Q: What does DFT (r2SCAN) give for bcc W symmetric tilt Σ9 (114)/[1-10] GB with Zn solute (0.85 nm² per solute atom) (remark: only its sign was checked against measurements)?
A: The solute-induced change in the work of separation per solute atom in the Rice-Wang model, lowest-energy site on either fracture surface (negative = embrittling) is -1.60 eV and the work of separation with solute minus that without, per area (solute at the most stable site of either fracture surface) is -0.30 J m-2.

Task: estimate the RPBE ΔSCF on r2SCAN+rVV10 geometries result for a Cl atom (in Cl3Si; bonded to Si, and to Pd of the surface) of reacted Si2Cl6 (split into Cl3Si (on Pd), 2 × Cl (on Pd) and ClSi (on Pd)) on bare Pd(111) (coverage 0.95 per nm²) (remark: its lab check passed, but had no case like this; other products may be lower).
Answer: Cl 2p3/2 core-level binding energy relative to EF (calibrated against one experimental peak) 198.23 eV

Task: estimate the r2SCAN ΔSCF result for a Ga atom (with a share of the trapped electrons; neighbours O at 1.92, 1.92 and 1.99 Å; nearest metal In at 2.72 Å; 2.61 Å from the defect) at interstitial H (charge -1; as a hydroxyl; nearest metals Ga at 2.3 Å, Ga at 2.4 Å, In at 2.5 Å, Ga at 2.6 Å and In at 2.9 Å) in amorphous 1:2:1 indium-gallium-zinc oxide (remark: not checked against measurements; a learned potential made the glass; metals trap two of the electrons, and in HSE06 such forms are almost never as stable as charge +1; includes a lasting rearrangement of the glass; without the cell's charged background, about 0.2 eV higher per unit of positive charge).
Answer: Ga 2p core-level binding energy shift relative to the Ga average in the defect-free film -0.03 eV

Task: estimate the HSE06 on r2SCAN geometries result for a Zn atom (bonded to 4 O; 3.92 Å from the defect) at an O vacancy holding one H (charge +1; as H on metal; the missing O was bonded to 4 Zn; nearest metals Zn at 1.9 Å, Zn at 1.9 Å, Zn at 2.0 Å, Zn at 2.5 Å and Zn at 3.5 Å) in amorphous indium-zinc oxide (1:2 In:Zn) (remark: such values missed their lab check; a learned potential made the glass).
Answer: ⁶⁷Zn NMR quadrupolar coupling parameter C_Q 16.6 MHz

Q: What does r2SCAN+rVV10 give for a Sr atom (in C10H15Sr; bonded to 5 C, and to 4 O of the surface) of reacted Sr(C5Me5)2 (split into C10H15Sr (on O) and C10H16 (with H from the slab, with no bond to the surface)) on α-cristobalite SiO2(101) with 4.9 single silanols per nm² (coverage 0.61 per nm²) (remark: other products may be lower)?
A: The Sr-C bond length (min) is 2.73 Å, the longest Sr–C bond length is 2.79 Å, the shortest Sr–O bond length to the surface is 2.36 Å, the longest adsorbate–surface Sr–O bond is 2.81 Å and the height z (z = 0 at the top heavy atom of the adsorbate-free surface) is 0.7 Å.

Task: estimate the DD-r2SCAN result for a Na_Ga center in monoclinic gallia (6-coordinate Ga site, mean Ga–O bond length 2.00 Å, spin-only moments 0 μB (charge 0) and 1 μB (charge -1)) (remark: a lower electronic state was found; from an extrapolated curve; such values missed their lab check).
Answer: lattice relaxation energy in charge state -1, starting from the relaxed structure of charge state 0 4.83 eV

Q: What does DD-r2SCAN give for the Sn_Ga–Fe_Ga center in hexagonal gallium mononitride (total magnetic moment 5 μB for q = +1 and 4 μB for q = 0, metastable configuration at q = 0)?
A: The mass-weighted displacement ΔQ between charge states +1 and 0 is 0.95 amu^½ Å and the largest atom displacement on changing charge state, +1/0 is 0.09 Å.

Task: estimate the LAK with a full core hole on r2SCAN geometries result for an O atom (of a hydroxyl; neighbours Ga at 1.89 Å (which has 5 O), In at 2.22 Å (6 O); H at 0.995 Å; 0.99 Å from the defect) at interstitial H (charge +1; as a hydroxyl; nearest metals Ga at 2.4 Å, Ga at 2.5 Å, In at 2.6 Å, In at 2.9 Å and In at 3.1 Å) in amorphous indium-gallium oxide (1:2 In:Ga) (convolved with a 1 eV broadening function, energies calibrated on the observed peak of ZnO) (remark: such values missed their lab check; a learned potential made the glass).
Answer: photon energy at which the O K-edge absorption cross section first reaches 0.25 Mb 533.44 eV, normalized first moment of the O K-edge XAS spectrum over 528–548 eV 539.76 eV, location of the 1st of 2 maxima in the O K-edge absorption cross-section 536.6 eV and O K-edge NEXAFS peak energy (2nd peak out of 2) 539.8 eV